Computed values

compound & symmetry & case & method & remark & result \\
\hline
RuCoNi & P2$_1$/m & (100) face, 8.7 Å thick layer & RPBE & doubtful: it includes the strain energy of another functional's geometry & E$_{surf}$ 2.54 J/m² \\
palladium diphosphide & C2/c & (100) face, 5.9 Å thick layer & DFT (PBE) & - & ionisation energy 4.97 eV \\